Relaxed structures from a DFT study of O2 adsorbed on Ru(0001) precovered with 4.9 C2H5 per nm²

They can include metastable forms and reference structures, such as a clean host or a free molecule. Learned potentials proposed many of the starting structures, and made any amorphous part.

A slab (C10H25O2Ru64), relaxed in rev-vdW-DF2 with the first 32 atoms held:
101
Lattice="10.8425 0 0 -5.4212 9.3898 0 0 0 22.5" pbc="T T F"
Ru 0 1.565 6
Ru 2.711 1.565 6
Ru 5.421 1.565 6
Ru 8.132 1.565 6
Ru -1.355 3.912 6
Ru 1.355 3.912 6
Ru 4.066 3.912 6
Ru 6.777 3.912 6
Ru -2.711 6.26 6
Ru 0 6.26 6
Ru 2.711 6.26 6
Ru 5.421 6.26 6
Ru -4.066 8.607 6
Ru -1.355 8.607 6
Ru 1.355 8.607 6
Ru 4.066 8.607 6
Ru 1.355 0.783 8.138
Ru 4.066 0.783 8.138
Ru 6.777 0.783 8.138
Ru 9.487 0.783 8.138
Ru 0 3.13 8.138
Ru 2.711 3.13 8.138
Ru 5.421 3.13 8.138
Ru 8.132 3.13 8.138
Ru -1.355 5.477 8.138
Ru 1.355 5.477 8.138
Ru 4.066 5.477 8.138
Ru 6.777 5.477 8.138
Ru -2.711 7.825 8.138
Ru 0 7.825 8.138
Ru 2.711 7.825 8.138
Ru 5.421 7.825 8.138
Ru 0.006 1.574 10.235
Ru -2.708 6.247 10.249
Ru 5.426 1.542 10.253
Ru 2.709 1.552 10.27
Ru 8.134 1.562 10.278
Ru -1.354 3.908 10.282
Ru 1.351 3.923 10.259
Ru 4.078 3.936 10.258
Ru 6.777 3.916 10.259
Ru 5.431 6.245 10.268
Ru 0.003 6.282 10.274
Ru 2.723 6.255 10.261
Ru -4.061 8.617 10.259
Ru -1.319 8.595 10.255
Ru 1.336 8.604 10.275
Ru 4.073 8.612 10.281
Ru 1.334 0.81 12.318
Ru 9.501 0.823 12.307
Ru 4.069 0.871 12.341
Ru 2.751 3.113 12.302
Ru 5.421 3.138 12.306
Ru 8.09 3.143 12.33
Ru 1.311 5.431 12.346
Ru -2.709 7.819 12.289
Ru 2.702 7.812 12.318
Ru 5.434 7.804 12.306
Ru 6.823 0.825 12.386
Ru -1.323 5.407 12.37
Ru 4.016 5.507 12.384
Ru 6.824 5.561 12.377
Ru 0.014 3.13 12.494
Ru -0.012 7.893 12.579
O -0.001 4.759 13.752
C 0.114 1.718 14.134
C 3.953 2.161 14.091
C -3.864 6.884 14.106
H 0.973 0.919 14.171
H 3.099 2.933 14.206
H -3.058 7.727 14.159
H 10.035 1.056 14.268
H 4.861 2.82 14.284
H 6.032 7.471 14.329
O -0.087 7.75 14.307
H 2.412 7.527 14.354
C 7.252 0.986 14.502
H 8.24 2.99 14.469
C 3.648 5.685 14.509
H 8.105 0.328 14.727
H 2.858 4.966 14.776
H 6.379 0.51 14.97
H 4.577 5.356 15.003
C 3.234 7.068 14.982
H 4.068 7.782 15.037
C 7.517 2.37 15.076
H 6.609 2.977 15.179
H 4.468 0.393 15.307
C 3.785 1.253 15.326
H -2.524 5.63 15.276
H 2.764 0.847 15.36
C 7.309 6.057 15.363
C 0.286 2.436 15.482
H 1.227 3.004 15.502
H 6.597 5.233 15.502
H -0.523 3.16 15.639
H 2.737 7.051 15.971
H 8.001 2.325 16.072
H 0.292 1.718 16.32
H 3.956 1.819 16.259
H -3.562 6.688 16.269

A slab (C10H25O2Ru64), relaxed in rev-vdW-DF2 with the first 32 atoms held:
101
Lattice="10.8425 0 0 -5.4212 9.3898 0 0 0 22.5" pbc="T T F"
Ru 0 1.565 6
Ru 2.711 1.565 6
Ru 5.421 1.565 6
Ru 8.132 1.565 6
Ru -1.355 3.912 6
Ru 1.355 3.912 6
Ru 4.066 3.912 6
Ru 6.777 3.912 6
Ru -2.711 6.26 6
Ru 0 6.26 6
Ru 2.711 6.26 6
Ru 5.421 6.26 6
Ru -4.066 8.607 6
Ru -1.355 8.607 6
Ru 1.355 8.607 6
Ru 4.066 8.607 6
Ru 1.355 0.783 8.138
Ru 4.066 0.783 8.138
Ru 6.777 0.783 8.138
Ru 9.487 0.783 8.138
Ru 0 3.13 8.138
Ru 2.711 3.13 8.138
Ru 5.421 3.13 8.138
Ru 8.132 3.13 8.138
Ru -1.355 5.477 8.138
Ru 1.355 5.477 8.138
Ru 4.066 5.477 8.138
Ru 6.777 5.477 8.138
Ru -2.711 7.825 8.138
Ru 0 7.825 8.138
Ru 2.711 7.825 8.138
Ru 5.421 7.825 8.138
Ru 0.007 1.574 10.236
Ru 5.427 1.539 10.252
Ru 2.71 1.551 10.269
Ru 8.136 1.559 10.276
Ru -1.35 3.907 10.278
Ru 1.351 3.921 10.262
Ru 4.077 3.936 10.256
Ru 6.775 3.926 10.277
Ru -2.714 6.253 10.253
Ru 0.003 6.278 10.282
Ru 2.721 6.251 10.256
Ru 5.429 6.256 10.253
Ru -4.064 8.606 10.269
Ru -1.329 8.586 10.262
Ru 1.334 8.604 10.273
Ru 4.077 8.612 10.269
Ru 1.332 0.792 12.32
Ru 9.512 0.805 12.305
Ru 4.066 0.867 12.345
Ru 2.754 3.11 12.302
Ru 5.415 3.127 12.303
Ru 8.1 3.118 12.325
Ru -2.716 7.836 12.316
Ru 2.713 7.814 12.306
Ru 5.42 7.82 12.291
Ru 6.823 0.818 12.376
Ru -1.329 5.416 12.362
Ru 1.33 5.426 12.356
Ru 4.022 5.511 12.374
Ru 6.837 5.527 12.384
Ru 0.017 3.124 12.493
Ru 0.001 7.891 12.559
O 0.001 4.761 13.741
C 0.123 1.73 14.149
C 3.961 2.165 14.09
H 0.979 0.932 14.182
H 3.113 2.943 14.206
H 10.047 1.07 14.288
H 4.875 2.82 14.277
O -0.043 7.731 14.289
H -2.577 7.835 14.332
H 8.308 2.955 14.404
H 2.545 7.589 14.384
C 7.251 0.99 14.49
C 3.624 5.664 14.494
C 7.286 5.817 14.486
H 8.088 0.318 14.73
H 2.747 5.046 14.752
H -2.668 5.223 14.755
C -3.349 7.253 14.931
H 4.275 7.72 14.912
H -4.281 7.84 14.942
H 6.367 0.549 14.971
C 7.553 2.381 15.022
H 4.499 5.223 14.998
H 6.423 5.372 15.005
C 3.376 7.085 14.962
H 6.668 3.024 15.11
H 4.465 0.397 15.31
C 3.795 1.267 15.333
H 2.768 0.879 15.381
C 0.305 2.46 15.488
H 1.247 3.026 15.498
H -0.501 3.187 15.646
H -2.885 7.318 15.935
H 8.042 2.356 16.016
H 2.975 7.139 15.994
H 0.314 1.749 16.333
H 3.987 1.835 16.26

A slab (C10H25O2Ru64), relaxed in rev-vdW-DF2 with the first 32 atoms held:
101
Lattice="10.8425 0 0 -5.4212 9.3898 0 0 0 22.5" pbc="T T F"
Ru 0 1.565 6
Ru 2.711 1.565 6
Ru 5.421 1.565 6
Ru 8.132 1.565 6
Ru -1.355 3.912 6
Ru 1.355 3.912 6
Ru 4.066 3.912 6
Ru 6.777 3.912 6
Ru -2.711 6.26 6
Ru 0 6.26 6
Ru 2.711 6.26 6
Ru 5.421 6.26 6
Ru -4.066 8.607 6
Ru -1.355 8.607 6
Ru 1.355 8.607 6
Ru 4.066 8.607 6
Ru 1.355 0.783 8.138
Ru 4.066 0.783 8.138
Ru 6.777 0.783 8.138
Ru 9.487 0.783 8.138
Ru 0 3.13 8.138
Ru 2.711 3.13 8.138
Ru 5.421 3.13 8.138
Ru 8.132 3.13 8.138
Ru -1.355 5.477 8.138
Ru 1.355 5.477 8.138
Ru 4.066 5.477 8.138
Ru 6.777 5.477 8.138
Ru -2.711 7.825 8.138
Ru 0 7.825 8.138
Ru 2.711 7.825 8.138
Ru 5.421 7.825 8.138
Ru 5.423 1.584 10.242
Ru -0.001 1.548 10.259
Ru 8.16 1.545 10.28
Ru 2.697 1.562 10.27
Ru -1.364 3.919 10.254
Ru 1.368 3.916 10.251
Ru 4.086 3.918 10.286
Ru 6.775 3.918 10.256
Ru -2.709 6.25 10.256
Ru 5.439 6.24 10.277
Ru 0.005 6.289 10.257
Ru 2.711 6.282 10.26
Ru -4.066 8.623 10.26
Ru -1.327 8.594 10.276
Ru 1.357 8.59 10.265
Ru 4.071 8.608 10.27
Ru 4.078 0.819 12.299
Ru 6.765 0.796 12.308
Ru 2.731 3.121 12.318
Ru 8.12 3.104 12.327
Ru 0.024 3.196 12.297
Ru 1.301 5.454 12.323
Ru 4.06 5.469 12.339
Ru -2.717 7.799 12.3
Ru 5.435 7.83 12.314
Ru 1.369 0.828 12.367
Ru 9.477 0.873 12.402
Ru 5.439 3.088 12.371
Ru -1.302 5.43 12.354
Ru 6.789 5.55 12.372
Ru 2.752 7.787 12.383
Ru 0.002 7.845 12.564
O 0.008 4.716 13.743
C 5.445 1.75 14.095
C -3.966 6.887 14.097
H 6.29 0.972 14.2
H 4.534 1.071 14.244
H 8.372 2.881 14.22
H -3.092 7.642 14.185
C 9.141 2.003 14.258
H 4.165 5.433 14.326
H 5.973 7.559 14.294
O -0.144 7.864 14.296
H 2.819 2.922 14.373
C 1.644 1.029 14.501
H -0.787 2.552 14.532
C 3.05 7.4 14.489
H 2.416 0.301 14.801
H 3.834 8.081 14.842
H 0.694 0.697 14.949
H 2.455 5.342 14.923
C 3.351 5.977 14.922
H 2.084 7.724 14.908
C 2.017 2.416 14.999
H 1.171 3.114 15.04
H 7.832 0.574 15.343
H -2.839 5.475 15.316
C 5.545 2.559 15.399
H 6.502 3.095 15.445
C 7.058 6.036 15.367
C 8.723 1.196 15.491
H 4.742 3.305 15.467
H 6.235 5.32 15.485
H 9.541 0.52 15.786
H 3.804 5.939 15.933
H 2.494 2.392 15.998
H 5.477 1.899 16.282
H 8.539 1.867 16.349
H -3.755 6.676 16.267

A slab (C10H25O2Ru64), relaxed in rev-vdW-DF2 with the first 32 atoms held:
101
Lattice="10.8425 0 0 -5.4212 9.3898 0 0 0 22.5" pbc="T T F"
Ru 0 1.565 6
Ru 2.711 1.565 6
Ru 5.421 1.565 6
Ru 8.132 1.565 6
Ru -1.355 3.912 6
Ru 1.355 3.912 6
Ru 4.066 3.912 6
Ru 6.777 3.912 6
Ru -2.711 6.26 6
Ru 0 6.26 6
Ru 2.711 6.26 6
Ru 5.421 6.26 6
Ru -4.066 8.607 6
Ru -1.355 8.607 6
Ru 1.355 8.607 6
Ru 4.066 8.607 6
Ru 1.355 0.783 8.138
Ru 4.066 0.783 8.138
Ru 6.777 0.783 8.138
Ru 9.487 0.783 8.138
Ru 0 3.13 8.138
Ru 2.711 3.13 8.138
Ru 5.421 3.13 8.138
Ru 8.132 3.13 8.138
Ru -1.355 5.477 8.138
Ru 1.355 5.477 8.138
Ru 4.066 5.477 8.138
Ru 6.777 5.477 8.138
Ru -2.711 7.825 8.138
Ru 0 7.825 8.138
Ru 2.711 7.825 8.138
Ru 5.421 7.825 8.138
Ru 0.014 1.573 10.229
Ru 1.334 8.605 10.249
Ru 5.427 1.544 10.256
Ru 2.711 1.555 10.274
Ru 8.138 1.557 10.272
Ru -1.351 3.902 10.271
Ru 1.355 3.918 10.259
Ru 4.077 3.924 10.268
Ru 6.777 3.923 10.281
Ru 5.439 6.249 10.268
Ru -2.713 6.255 10.253
Ru 0.009 6.282 10.272
Ru 2.713 6.266 10.258
Ru -4.053 8.604 10.279
Ru -1.332 8.584 10.268
Ru 4.064 8.613 10.268
Ru 1.341 0.8 12.322
Ru 9.51 0.813 12.299
Ru 4.063 0.865 12.349
Ru 2.754 3.113 12.321
Ru 5.425 3.116 12.312
Ru 8.103 3.114 12.321
Ru -1.313 5.407 12.345
Ru 1.309 5.414 12.346
Ru 4.034 5.515 12.344
Ru -2.709 7.824 12.335
Ru 2.752 7.774 12.332
Ru 5.421 7.823 12.295
Ru 6.822 0.793 12.363
Ru 6.84 5.506 12.383
Ru 0.016 3.125 12.492
Ru 0.02 7.879 12.556
O -0.007 4.755 13.75
C 0.087 1.713 14.123
C 3.948 2.178 14.099
H 0.937 0.907 14.169
H 9.997 1.058 14.242
H 3.126 2.991 14.222
C 3.419 6.876 14.223
H 4.881 2.799 14.298
H 3.743 5.762 14.258
O -0.018 7.717 14.284
H -3.122 7.9 14.292
C 7.158 0.879 14.489
H 8.281 2.795 14.466
C 7.132 5.721 14.511
H 5.373 7.911 14.523
H 7.939 0.141 14.71
H 2.44 6.814 14.732
H 6.239 0.475 14.932
H 7.701 4.848 14.854
H 6.117 5.636 14.928
C -2.993 6.982 14.966
C 7.523 2.229 15.08
H -1.912 6.838 15.085
C 4.434 7.644 15.068
H 6.661 2.898 15.2
H 4.376 0.369 15.293
C 3.742 1.266 15.327
H 2.701 0.92 15.367
H 4.008 8.591 15.428
C 0.242 2.424 15.476
H 1.184 2.99 15.505
H -0.567 3.149 15.628
H 4.766 7.067 15.95
H -3.399 7.388 15.913
H 8.012 2.14 16.07
H 0.238 1.702 16.311
H 3.956 1.809 16.264

A slab (C10H25O2Ru64), relaxed in rev-vdW-DF2 with the first 32 atoms held:
101
Lattice="10.8425 0 0 -5.4212 9.3898 0 0 0 22.5" pbc="T T F"
Ru 0 1.565 6
Ru 2.711 1.565 6
Ru 5.421 1.565 6
Ru 8.132 1.565 6
Ru -1.355 3.912 6
Ru 1.355 3.912 6
Ru 4.066 3.912 6
Ru 6.777 3.912 6
Ru -2.711 6.26 6
Ru 0 6.26 6
Ru 2.711 6.26 6
Ru 5.421 6.26 6
Ru -4.066 8.607 6
Ru -1.355 8.607 6
Ru 1.355 8.607 6
Ru 4.066 8.607 6
Ru 1.355 0.783 8.138
Ru 4.066 0.783 8.138
Ru 6.777 0.783 8.138
Ru 9.487 0.783 8.138
Ru 0 3.13 8.138
Ru 2.711 3.13 8.138
Ru 5.421 3.13 8.138
Ru 8.132 3.13 8.138
Ru -1.355 5.477 8.138
Ru 1.355 5.477 8.138
Ru 4.066 5.477 8.138
Ru 6.777 5.477 8.138
Ru -2.711 7.825 8.138
Ru 0 7.825 8.138
Ru 2.711 7.825 8.138
Ru 5.421 7.825 8.138
Ru 1.365 3.908 10.248
Ru 0.01 1.57 10.27
Ru 2.708 1.572 10.264
Ru 5.452 1.559 10.261
Ru 8.14 1.573 10.257
Ru -1.352 3.9 10.263
Ru 4.058 3.917 10.262
Ru 6.795 3.912 10.262
Ru 2.733 6.242 10.273
Ru 5.422 6.249 10.289
Ru -2.696 6.267 10.26
Ru 0.002 6.268 10.261
Ru -4.058 8.594 10.258
Ru -1.353 8.593 10.26
Ru 1.351 8.605 10.281
Ru 4.081 8.592 10.286
Ru 1.354 0.792 12.343
Ru 4.086 0.806 12.3
Ru 6.795 0.798 12.314
Ru 9.478 0.809 12.328
Ru 0.088 3.112 12.3
Ru 5.402 3.137 12.307
Ru -1.37 5.435 12.313
Ru 1.35 5.437 12.315
Ru 6.817 5.444 12.331
Ru 0.07 7.786 12.341
Ru 2.677 7.827 12.328
Ru 5.458 7.814 12.335
Ru 2.773 3.068 12.384
Ru 4.105 5.511 12.404
Ru -2.706 7.851 12.417
Ru 8.221 3.109 12.518
O -2.601 4.762 13.885
C 3.896 2.335 14.082
C -3.988 8.631 14.096
H 9.44 0.998 14.229
H 4.179 1.201 14.163
H 4.923 2.819 14.247
H -1.957 7.539 14.167
C 8.751 1.938 14.258
C 0.999 7.528 14.276
H 1.315 0.337 14.364
H 1.12 5.283 14.399
H 2.1 7.801 14.359
H 5.894 8.164 14.432
H 6.766 0.957 14.505
C 4.144 5.907 14.537
H 4.021 6.995 14.69
H -1.471 2.66 14.821
C -2.796 8.019 14.822
H 0.523 8.348 14.844
H 3.205 5.452 14.88
C 0.767 6.19 14.972
C 7.523 1.555 15.076
H 6.272 5.843 15.074
O -2.401 4.781 15.233
H -0.3 5.998 15.167
H 2.15 2.062 15.37
H 7.018 2.466 15.431
C 3.121 2.577 15.391
H 5.44 4.335 15.374
C 5.308 5.426 15.39
H -2.231 8.774 15.389
H 2.922 3.646 15.539
H -3.075 7.172 15.462
H 1.32 6.12 15.928
H 7.784 0.932 15.953
H 3.69 2.215 16.267
H 5.16 5.711 16.45

A slab (C10H25Ru64), relaxed in rev-vdW-DF2 with the first 32 atoms held:
99
Lattice="10.8425 0 0 -5.4212 9.3898 0 0 0 22.5" pbc="T T F"
Ru 0 1.565 6
Ru 2.711 1.565 6
Ru 5.421 1.565 6
Ru 8.132 1.565 6
Ru -1.355 3.912 6
Ru 1.355 3.912 6
Ru 4.066 3.912 6
Ru 6.777 3.912 6
Ru -2.711 6.26 6
Ru 0 6.26 6
Ru 2.711 6.26 6
Ru 5.421 6.26 6
Ru -4.066 8.607 6
Ru -1.355 8.607 6
Ru 1.355 8.607 6
Ru 4.066 8.607 6
Ru 1.355 0.783 8.138
Ru 4.066 0.783 8.138
Ru 6.777 0.783 8.138
Ru 9.487 0.783 8.138
Ru 0 3.13 8.138
Ru 2.711 3.13 8.138
Ru 5.421 3.13 8.138
Ru 8.132 3.13 8.138
Ru -1.355 5.477 8.138
Ru 1.355 5.477 8.138
Ru 4.066 5.477 8.138
Ru 6.777 5.477 8.138
Ru -2.711 7.825 8.138
Ru 0 7.825 8.138
Ru 2.711 7.825 8.138
Ru 5.421 7.825 8.138
Ru 0.014 1.572 10.268
Ru 2.708 1.578 10.271
Ru 5.445 1.559 10.257
Ru 8.142 1.574 10.266
Ru -1.352 3.906 10.271
Ru 1.366 3.906 10.255
Ru 4.055 3.914 10.262
Ru 6.791 3.913 10.265
Ru 2.727 6.247 10.267
Ru -2.694 6.254 10.267
Ru -0.002 6.266 10.27
Ru 5.42 6.25 10.278
Ru -4.042 8.593 10.252
Ru -1.35 8.589 10.256
Ru 1.354 8.603 10.279
Ru 4.078 8.591 10.292
Ru 1.371 0.772 12.337
Ru 4.08 0.793 12.299
Ru 6.792 0.793 12.312
Ru 9.473 0.811 12.334
Ru 0.048 3.148 12.301
Ru 5.426 3.144 12.302
Ru 1.351 5.436 12.315
Ru -1.359 5.477 12.319
Ru 6.812 5.458 12.326
Ru 2.665 7.827 12.339
Ru 5.477 7.814 12.321
Ru 2.784 3.078 12.39
Ru 8.2 3.095 12.398
Ru 4.116 5.504 12.399
Ru -2.722 7.835 12.377
Ru 0.056 7.773 12.373
C 3.872 2.336 14.102
C -3.78 8.584 14.119
H 1.4 0.329 14.219
H 4.146 1.202 14.17
H 9.471 1.151 14.223
C 8.756 2.073 14.243
H 4.896 2.809 14.267
C 1.101 7.555 14.264
H 2.211 7.837 14.318
H 6.041 8.13 14.317
H 6.824 1.023 14.55
H 1.282 5.33 14.468
C 4.385 5.869 14.516
H 6.596 5.661 14.579
H 4.242 6.948 14.704
H -1.446 2.789 14.788
H 0.644 8.386 14.829
H 3.522 5.369 14.98
C 0.914 6.239 15.017
C 7.568 1.645 15.106
C 5.681 5.407 15.173
H -0.152 6.054 15.216
H 5.712 4.32 15.325
H -1.968 8.799 15.328
H 2.118 2.054 15.374
C 3.087 2.571 15.405
C -2.938 8.285 15.376
H 7.016 2.523 15.471
H -2.733 7.208 15.456
H 2.883 3.639 15.555
H 7.879 1.036 15.976
H 1.468 6.227 15.975
H 5.839 5.884 16.16
H 3.647 2.206 16.286
H -3.459 8.607 16.296

A slab (C10H25O2Ru64), relaxed in rev-vdW-DF2 with the first 32 atoms held:
101
Lattice="10.8425 0 0 -5.4212 9.3898 0 0 0 25" pbc="T T F"
Ru 0 1.565 6
Ru 2.711 1.565 6
Ru 5.421 1.565 6
Ru 8.132 1.565 6
Ru -1.355 3.912 6
Ru 1.355 3.912 6
Ru 4.066 3.912 6
Ru 6.777 3.912 6
Ru -2.711 6.26 6
Ru 0 6.26 6
Ru 2.711 6.26 6
Ru 5.421 6.26 6
Ru -4.066 8.607 6
Ru -1.355 8.607 6
Ru 1.355 8.607 6
Ru 4.066 8.607 6
Ru 1.355 0.783 8.138
Ru 4.066 0.783 8.138
Ru 6.777 0.783 8.138
Ru 9.487 0.783 8.138
Ru 0 3.13 8.138
Ru 2.711 3.13 8.138
Ru 5.421 3.13 8.138
Ru 8.132 3.13 8.138
Ru -1.355 5.477 8.138
Ru 1.355 5.477 8.138
Ru 4.066 5.477 8.138
Ru 6.777 5.477 8.138
Ru -2.711 7.825 8.138
Ru 0 7.825 8.138
Ru 2.711 7.825 8.138
Ru 5.421 7.825 8.138
Ru 0.006 1.574 10.234
Ru -2.708 6.247 10.249
Ru 5.427 1.542 10.253
Ru 2.709 1.552 10.271
Ru 8.135 1.562 10.278
Ru -1.353 3.909 10.282
Ru 1.351 3.923 10.259
Ru 4.078 3.936 10.258
Ru 6.777 3.916 10.259
Ru 5.431 6.245 10.268
Ru 0.003 6.282 10.274
Ru 2.724 6.255 10.261
Ru -4.061 8.617 10.259
Ru -1.318 8.595 10.254
Ru 1.337 8.605 10.275
Ru 4.074 8.612 10.281
Ru 1.334 0.811 12.318
Ru 9.501 0.823 12.307
Ru 4.069 0.871 12.341
Ru 2.751 3.113 12.303
Ru 5.421 3.138 12.305
Ru 8.09 3.144 12.33
Ru 1.311 5.431 12.346
Ru -2.709 7.82 12.288
Ru 2.703 7.814 12.318
Ru 5.434 7.804 12.305
Ru 6.823 0.826 12.386
Ru -1.322 5.408 12.369
Ru 4.017 5.508 12.384
Ru 6.824 5.562 12.377
Ru 0.015 3.133 12.492
Ru -0.011 7.893 12.578
O -0.003 4.76 13.754
C 0.109 1.717 14.13
C 3.951 2.159 14.093
C -3.861 6.883 14.107
H 0.966 0.914 14.168
H 3.098 2.931 14.211
H -3.059 7.73 14.158
H 10.028 1.058 14.263
H 4.859 2.816 14.289
H 2.408 7.529 14.347
H 6.034 7.467 14.331
O -0.087 7.749 14.307
C 7.246 0.996 14.502
H 8.251 2.992 14.459
C 3.653 5.693 14.508
H 8.094 0.334 14.732
H 2.865 4.972 14.781
H 6.369 0.53 14.973
H 4.583 5.369 15.002
C 3.236 7.077 14.975
H 4.068 7.794 15.023
C 7.52 2.381 15.067
H 6.616 2.997 15.162
H 4.454 0.372 15.288
C 3.782 1.241 15.321
H -2.515 5.631 15.271
H 2.756 0.846 15.358
C 7.32 6.06 15.364
C 0.282 2.431 15.48
H 1.228 2.99 15.504
H 6.606 5.238 15.511
H -0.521 3.162 15.636
H 2.741 7.066 15.966
H 7.999 2.341 16.065
H 0.279 1.712 16.317
H 3.968 1.796 16.258
H -3.544 6.694 16.268

A slab (C10H25O2Ru64), relaxed in rev-vdW-DF2 with the first 32 atoms held:
101
Lattice="10.8425 0 0 -5.4212 9.3898 0 0 0 25" pbc="T T F"
Ru 0 1.565 6
Ru 2.711 1.565 6
Ru 5.421 1.565 6
Ru 8.132 1.565 6
Ru -1.355 3.912 6
Ru 1.355 3.912 6
Ru 4.066 3.912 6
Ru 6.777 3.912 6
Ru -2.711 6.26 6
Ru 0 6.26 6
Ru 2.711 6.26 6
Ru 5.421 6.26 6
Ru -4.066 8.607 6
Ru -1.355 8.607 6
Ru 1.355 8.607 6
Ru 4.066 8.607 6
Ru 1.355 0.783 8.138
Ru 4.066 0.783 8.138
Ru 6.777 0.783 8.138
Ru 9.487 0.783 8.138
Ru 0 3.13 8.138
Ru 2.711 3.13 8.138
Ru 5.421 3.13 8.138
Ru 8.132 3.13 8.138
Ru -1.355 5.477 8.138
Ru 1.355 5.477 8.138
Ru 4.066 5.477 8.138
Ru 6.777 5.477 8.138
Ru -2.711 7.825 8.138
Ru 0 7.825 8.138
Ru 2.711 7.825 8.138
Ru 5.421 7.825 8.138
Ru 0.007 1.574 10.236
Ru 5.427 1.54 10.252
Ru 2.711 1.551 10.269
Ru 8.136 1.559 10.276
Ru -1.35 3.907 10.278
Ru 1.351 3.921 10.263
Ru 4.078 3.936 10.256
Ru 6.775 3.926 10.277
Ru -2.713 6.253 10.253
Ru 0.004 6.277 10.283
Ru 2.722 6.251 10.256
Ru 5.429 6.256 10.254
Ru -4.063 8.606 10.269
Ru -1.329 8.586 10.262
Ru 1.334 8.605 10.273
Ru 4.077 8.612 10.269
Ru 1.333 0.792 12.321
Ru 9.513 0.805 12.305
Ru 4.067 0.867 12.345
Ru 2.754 3.111 12.302
Ru 5.415 3.127 12.303
Ru 8.1 3.118 12.325
Ru -2.717 7.837 12.316
Ru 2.713 7.814 12.306
Ru 5.421 7.82 12.291
Ru 6.824 0.819 12.377
Ru -1.33 5.416 12.363
Ru 1.33 5.426 12.356
Ru 4.022 5.511 12.374
Ru 6.838 5.527 12.384
Ru 0.017 3.124 12.493
Ru 0.001 7.891 12.559
O 0.002 4.76 13.742
C 0.127 1.727 14.148
C 3.967 2.167 14.088
H 0.982 0.928 14.18
H 3.117 2.943 14.207
H 10.05 1.067 14.288
H 4.88 2.825 14.274
O -0.047 7.733 14.289
H -2.587 7.837 14.338
H 8.306 2.961 14.408
H 2.537 7.591 14.376
C 7.258 0.991 14.491
C 3.626 5.669 14.494
C 7.289 5.815 14.485
H 8.1 0.322 14.727
H 2.754 5.046 14.755
H -2.659 5.23 14.752
C -3.359 7.252 14.934
H 4.265 7.729 14.911
H -4.294 7.834 14.941
H 6.378 0.543 14.973
C 7.555 2.381 15.027
H 4.504 5.236 14.998
H 6.431 5.361 15.005
C 3.368 7.091 14.957
H 6.668 3.02 15.118
H 4.477 0.398 15.304
C 3.807 1.268 15.331
H 2.78 0.88 15.383
C 0.31 2.455 15.487
H 1.249 3.027 15.494
H -0.499 3.178 15.65
H -2.901 7.319 15.941
H 8.047 2.354 16.019
H 2.962 7.146 15.987
H 0.327 1.743 16.33
H 4.002 1.835 16.258

A slab (C10H25O2Ru64), relaxed in rev-vdW-DF2 with the first 32 atoms held:
101
Lattice="10.8425 0 0 -5.4212 9.3898 0 0 0 25" pbc="T T F"
Ru 0 1.565 6
Ru 2.711 1.565 6
Ru 5.421 1.565 6
Ru 8.132 1.565 6
Ru -1.355 3.912 6
Ru 1.355 3.912 6
Ru 4.066 3.912 6
Ru 6.777 3.912 6
Ru -2.711 6.26 6
Ru 0 6.26 6
Ru 2.711 6.26 6
Ru 5.421 6.26 6
Ru -4.066 8.607 6
Ru -1.355 8.607 6
Ru 1.355 8.607 6
Ru 4.066 8.607 6
Ru 1.355 0.783 8.138
Ru 4.066 0.783 8.138
Ru 6.777 0.783 8.138
Ru 9.487 0.783 8.138
Ru 0 3.13 8.138
Ru 2.711 3.13 8.138
Ru 5.421 3.13 8.138
Ru 8.132 3.13 8.138
Ru -1.355 5.477 8.138
Ru 1.355 5.477 8.138
Ru 4.066 5.477 8.138
Ru 6.777 5.477 8.138
Ru -2.711 7.825 8.138
Ru 0 7.825 8.138
Ru 2.711 7.825 8.138
Ru 5.421 7.825 8.138
Ru 5.423 1.584 10.242
Ru -0.001 1.548 10.259
Ru 8.16 1.545 10.28
Ru 2.697 1.562 10.27
Ru -1.364 3.919 10.254
Ru 1.368 3.916 10.251
Ru 4.086 3.918 10.286
Ru 6.775 3.918 10.256
Ru -2.709 6.25 10.256
Ru 5.439 6.24 10.278
Ru 0.005 6.289 10.256
Ru 2.711 6.282 10.26
Ru -4.066 8.623 10.26
Ru -1.327 8.594 10.276
Ru 1.357 8.59 10.266
Ru 4.071 8.608 10.27
Ru 4.077 0.819 12.298
Ru 6.764 0.796 12.308
Ru 2.731 3.121 12.318
Ru 8.121 3.104 12.327
Ru 0.024 3.196 12.297
Ru 1.301 5.454 12.323
Ru 4.06 5.47 12.34
Ru -2.717 7.798 12.3
Ru 5.435 7.83 12.314
Ru 1.369 0.828 12.367
Ru 9.477 0.873 12.402
Ru 5.439 3.089 12.372
Ru -1.302 5.43 12.353
Ru 6.789 5.55 12.372
Ru 2.752 7.787 12.383
Ru 0.002 7.845 12.562
O 0.008 4.716 13.742
C 5.444 1.75 14.095
C -3.966 6.884 14.098
H 6.287 0.97 14.2
H 4.532 1.072 14.243
H 8.373 2.882 14.219
H -3.093 7.64 14.186
C 9.141 2.003 14.258
H 4.163 5.435 14.328
H 5.973 7.555 14.296
O -0.144 7.868 14.294
H 2.819 2.921 14.373
C 1.643 1.028 14.501
H -0.786 2.552 14.532
C 3.05 7.402 14.49
H 2.414 0.3 14.801
H 3.836 8.082 14.842
H 0.692 0.697 14.948
H 2.454 5.345 14.926
C 3.35 5.98 14.924
H 2.085 7.728 14.91
C 2.016 2.416 14.999
H 1.17 3.115 15.039
H 7.83 0.577 15.344
H -2.836 5.475 15.317
C 5.545 2.557 15.4
H 6.504 3.088 15.448
C 7.059 6.032 15.368
C 8.724 1.196 15.491
H 4.745 3.305 15.468
H 6.239 5.313 15.483
H 9.54 0.519 15.784
H 3.805 5.942 15.935
H 2.492 2.392 15.999
H 5.473 1.895 16.282
H 8.543 1.867 16.349
H -3.757 6.671 16.268
